First-principles data

We ran r2SCAN+rVV10 on the WS2/PdSe2 vdW heterojunction and found that its interlayer binding energy is 15.6 meV/Å², its interface spacing is 3.33 angstrom and its interface dipole (ID) is 0.0280 eV.
We ran r2SCAN+rVV10 on YP(100) with an Y2C(0001) overlayer and found that its W_sep is 1.71 J/m², its shortest nearest-neighbour distance across the interface is 2.86 angstrom and its work function difference (Y2C minus YP) is 0.0915 eV.
When CaMg2As2(10-11) with a GaAs(110) overlayer is calculated with r2SCAN+rVV10, the W_sep is 0.445 J/m², the shortest nearest-neighbour distance across the interface is 2.61 angstrom and the dipole-induced potential shift at the interface is 1.11 eV.
When an In(110)/GaAs(110) stack is calculated with r2SCAN+rVV10 with HSE06 band edges (remark: this method failed a lab check: a barrier's change between two metals on one substrate), the Schottky barrier height for electrons is 0.877 eV and the Schottky barrier height for holes is 0.429 eV. Experimentally, In on GaAs has a Schottky barrier for electrons of 0.82 eV (300 K, n-type) and a Schottky barrier for holes of 0.55 eV (single crystal, (110) face, in situ cleaved, p-type, UPS).
We ran r2SCAN+rVV10 on Sr(0001) with a Mg(0001) overlayer and found that its W_sep is 1.09 J/m², its shortest nearest-neighbour distance across the interface is 3.34 angstrom and its work function difference (Mg minus Sr) is 1.04 eV.
We ran r2SCAN on Er2RuIr (space group Fm-3m, no. 225) and found that its crystallographic density Dx is 13.80 g/cm3, its energy relative to the most stable decomposition products is -12 meV/atom and its density of states at the Fermi level is 0.43 per eV per atom.
We ran r2SCAN+rVV10 with HSE06 band edges on the ZrC(100)–1L TiS3 interface (remark: this method failed a lab check: a barrier's change between two contacts, against spectra) and found that its Schottky barrier height for electrons is 0.146 eV and its Schottky barrier height for holes is 0.969 eV.
When Sc2Mg2Pt (space group I4/mmm) is calculated with r2SCAN, the magnetic moment is 0.00 Bohr magnetons per atom.
We ran r2SCAN+rVV10 with HSE06 band edges on the t-ZrO2(001)/SbI3(10-11) heterointerface, fit 2 and found that its Ev(ZrO2) - Ev(SbI3) is -2.32 eV and its Ec(ZrO2) - Ec(SbI3) is 1.18 eV.
When MnF2(101) with a NiF2(100) overlayer is calculated with r2SCAN+rVV10, the W_sep is 1.50 J/m², the shortest nearest-neighbour distance across the interface is 2.01 angstrom and the dipole-induced potential shift at the interface is 1.25 eV.
When P63/mmc MoS2(0001) on P2/c GdTaO4(001) is calculated with r2SCAN+rVV10, the W_sep is 0.349 J/m², the shortest nearest-neighbour distance across the interface is 2.96 angstrom and the dipole-induced potential shift at the interface is -0.146 eV.
We ran r2SCAN+rVV10 on R-3c LaAlO3(01-12) on I-4 Cu2ZnSnS4(100) and found that its shortest nearest-neighbour distance across the interface is 1.67 angstrom.
When HfRu2PtIn2 (space group P4/mmm, no. 123) is calculated with r2SCAN, the volume is 16.9 A^3/atom.
We ran r2SCAN+rVV10 on V3Ge(111) with a NbSe2(0001) overlayer and found that its W_sep is 2.73 J/m², its shortest nearest-neighbour distance across the interface is 2.43 angstrom and its work function difference (NbSe2 minus V3Ge) is 1.76 eV.
We ran r2SCAN+rVV10 on RbSmSe2(10-14) with a NbC(100) overlayer and found that its shortest nearest-neighbour distance across the interface is 2.88 angstrom and its dipole-induced potential shift at the interface is 0.457 eV.
When CaZrO3(100) with a cubic TaN(100) overlayer is calculated with r2SCAN+rVV10, the shortest nearest-neighbour distance across the interface is 2.03 angstrom and the dipole-induced potential shift at the interface is 0.216 eV.
We ran r2SCAN+rVV10 with HSE06 band edges on the InSe(0001) [P6_3/mmc]/V2O5(001) heterointerface and found that its Ev(InSe) - Ev(V2O5) is 2.34 eV and its Ec(InSe) - Ec(V2O5) is 0.629 eV.
When a ScB12(100)/RbI(100) stack is calculated with r2SCAN+rVV10 with HSE06 band edges (remark: this method failed a lab check: a barrier's change between two metals on one substrate), the Schottky barrier height for electrons is 1.55 eV and the Schottky barrier height for holes is 3.06 eV.
We ran r2SCAN+rVV10 on Fm-3m CaF2(111) on P41212 TeO2(110) and found that its W_sep is 0.386 J/m², its shortest nearest-neighbour distance across the interface is 2.33 angstrom and its dipole-induced potential shift at the interface is 0.0915 eV.
We ran r2SCAN+rVV10 on GaO2H(100) with a MgF2(110) overlayer, fit 2 and found that its W_sep is 0.672 J/m², its shortest nearest-neighbour distance across the interface is 1.56 angstrom and its dipole-induced potential shift at the interface is 1.84 eV.
When HfO1.22N0.52 on top of GaN is calculated with r2SCAN with hybrid band edges (remark: a learned potential made the glass; this method failed a lab check: barrier for electrons), the conduction band discontinuity (HfO1.22N0.52 relative to GaN) is 0.974 eV.
We ran r2SCAN+rVV10 on Bi4Si3O12(110) with a Bi4Ge3O12(110) overlayer and found that its W_sep is 1.23 J/m², its shortest nearest-neighbour distance across the interface is 2.17 angstrom and its dipole-induced potential shift at the interface is 0.0721 eV.
We ran r2SCAN+rVV10 on CuPd(110) on Pb-ended PbTiO3(100) (tetragonal perovskite structure) and found that its equilibrium interface separation deq is 2.32 angstrom.
When the LiBr(100)/K2PaF7(11-1) heterointerface is calculated with r2SCAN+rVV10 with HSE06 band edges, the Ev(LiBr) - Ev(K2PaF7) is 2.99 eV and the Ec(LiBr) - Ec(K2PaF7) is 3.20 eV.